DFT results

Formula & Case & Method & Remark & log10(k_−1/s⁻¹) for the reverse step at 250 °C \\
\hline
bare TiN(100) & reaction [C4H9S]* + GaMe3 → Me* + [C4H9S]GaMe2 (GaMe3 = trimethylgallium) at a full inhibitor layer of butanethiol (bound by BuSH → C4H9S* + ½ H2; 5.6 per nm²), less one molecule per cell,, 1.78 nm² cell, gas at 10 Pa & transition-state theory on optB88-vdW//r2SCAN+rVV10 & not checked against measurements; from a constrained structure, not a true saddle; in the adsorbed product the ligand only bridges to the surface; the products lie above the transition state; the reference layer relaxed to a lower form; the top may be a constrained point on the way into the layer; with estimated vibrations & 10.5 \\